Calculated properties

r2SCAN+rVV10 run on H₄CoO₂F₂ in C2/m finished: energy of formation = -1.49 eV per atom
PET-OMat-S (machine-learned potential) run on Zr3N4 in Fd-3m finished: energy of formation = -1.60 eV per atom